Simulation summary

With r2SCAN+rVV10 with HSE06 band edges, we obtain for a Ba₂ZnSb₂ (110)/Y₆WO₁₂ (112̄0) junction a valence offset (film less substrate) of 3.69 eV and a conduction offset (film less substrate) of -0.107 eV.